Computed values

SiH4 adsorbed on Mo(110) precovered with 6.2 Br per nm² (1.12 nm² cell) was studied in rev-vdW-DF2 (remark: an adsorbed state may be short-lived; it may split as it lands), where its total net Bader charge summed over the adsorbate atoms equals -0.57 e, its change in work function due to adsorption equals 0.13 eV and its ω_max of the adsorbate (harmonic) equals 2135 1/cm. NH₂NH* on Ru(0001) with C5H5 preadsorbed at 1.3 nm⁻² (surface cell area 1.59 nm²) was studied in rev-vdW-DF2, where its total net Bader charge summed over the adsorbate atoms equals -0.31 e, its change in work function due to adsorption equals -0.48 eV and its ω_max of the adsorbate (harmonic) equals 3348 1/cm. N,N'-di-tert-butylacetamidine adsorbed on α-cristobalite SiO2(101) with 4.9 single silanols per nm² (coverage 0.61 per nm², intact) was studied in r2SCAN+rVV10, where its q_ads (Bader, net) equals 0.17 e and its shift in the local vacuum level above the surface upon adsorption equals -1.03 eV.